DD-PBE0 on HSE06 geometries predicts that the strontium–tantalum complex (Sr_Hf–Ta_Hf) in polar orthorhombic HfO2 (Pca21) (charge 0, spin 1/2, about C1 symmetry, nucleus: Ta with 7 O at 1.85 to 2.27 Å, part of the defect, 3.71 Å from the atom with the most spin) (remark: transition-metal guests' couplings missed their lab check; this charge is never the stable one; the electron may be partly the host's own; the isotropic part lacks core polarization) has an A_dip(¹⁸¹Ta) (A∥ = A_iso + 2A_dip) of 0.12 MHz.